Calculated properties

Compound  Space group  System  Functional  Result
Ba4Au3Al  Pmm2  -  r²SCAN  DOS within ~0.4 eV of EF 0.754 states/eV per atom
Ti6N  P-31m  C at the N position, 1 out of 4  DFT-LDA  DOS within ~0.4 eV of EF 1.028 states/eV per atom
LaYMn4Si4  P4/mmm  Re substituting for Mn, 1 in 12  r²SCAN  DOS within ~0.4 eV of EF 0.567 states/eV per atom; spin polarization ratio near the Fermi energy -20.98 %; net spin magnetisation per cell 25.97 Bohr magnetons; maximum local spin moment 3.034 Bohr magnetons
PtCoO2  R-3m  In substituting for Co, 1 in 7  vdW-DF3-opt2  DOS within ~0.4 eV of EF 0.290 states/eV per atom
Pd3NiGa4  R3  -  AM05  DOS within ~0.4 eV of EF 0.313 states/eV per atom
Hf2Zr2Nb3N7  C2/m  -  HSE  DOS within ~0.4 eV of EF 0.295 states/eV per atom
Ag5Pb2O6  P-31m  In at the Pb position, 1 out of 4  r²SCAN  DOS within ~0.4 eV of EF 0.064 states/eV per atom
MgY2Ag  Fm-3m  -  r2SCAN+D3(BJ)+SOC  DOS within ~0.4 eV of EF 0.885 states/eV per atom
ZrCu7Al5  Cm  -  HSE03  DOS within ~0.4 eV of EF 0.245 states/eV per atom
ScHfPt  Pnma  neutral O interstitial defect, 24-atom host supercell  r²SCAN  DOS within ~0.4 eV of EF 0.601 states/eV per atom
CaLa3In12  P4/mmm  neutral In vacancy (site 1 of 5), 32-atom cell  GGA-PBEsol  DOS within ~0.4 eV of EF 0.504 states/eV per atom
WRh7  Fm-3m  neutral B interstitial defect, 32-atom host supercell  GGA-PBEsol  DOS within ~0.4 eV of EF 1.050 states/eV per atom
Ta5BGe3  P6_3/mcm  neutral Ta vacancy (8-fold site), 36-atom host supercell  r²SCAN  DOS within ~0.4 eV of EF 0.383 states/eV per atom
La6CuSe5  C2/m  -  GGA-PBEsol  DOS within ~0.4 eV of EF 0.634 states/eV per atom; arithmetic mean of the Voigt and Reuss shear moduli 32.48 GPa; E_Hill 84.83 GPa; isotropic Poisson ratio (VRH) 0.306; vL (polycrystal) 4.205 km s⁻¹; S-wave velocity of the polycrystalline material 2.223 km s⁻¹
Ti4Zr2C5  R-3m  neutral Ti vacancy (site 1 of 2), 33-atom host supercell  HSE  DOS within ~0.4 eV of EF 0.319 states/eV per atom
Nb2WSe6  C2/m  -  rVV10  DOS within ~0.4 eV of EF 0.373 states/eV per atom
ZrTiPdIn  P4mm  neutral Zr-on-In antisite defect, 32-atom host supercell  r²SCAN  DOS within ~0.4 eV of EF 1.023 states/eV per atom
Ti3Ru4Al  Pmmm  -  HSE12s  DOS within ~0.4 eV of EF 0.300 states/eV per atom
Ta3WSe8  Cm  neutral Se vacancy (site 8 of 8), 36-atom host supercell  r²SCAN  DOS within ~0.4 eV of EF 0.318 states/eV per atom
Cr2B  I4/mcm  Mo at the Cr position, 1 out of 16  r2SCAN+rVV10  DOS within ~0.4 eV of EF 0.743 states/eV per atom
BaCaMg  I4mm  Cu substituting for Mg, 1 in 9  AM05  DOS within ~0.4 eV of EF 1.102 states/eV per atom
MgHf2In3  Cmmm  Li substituting for Mg, 1 in 6  HISS  DOS within ~0.4 eV of EF 0.276 states/eV per atom
V3Mo4  R-3  W at the Mo position (next to 2 Mo and 6 V), 1 out of 16  HSE  DOS within ~0.4 eV of EF 0.582 states/eV per atom
In2GaAsSb2  F222  -  GGA-PBEsol  DOS within ~0.4 eV of EF 0.428 states/eV per atom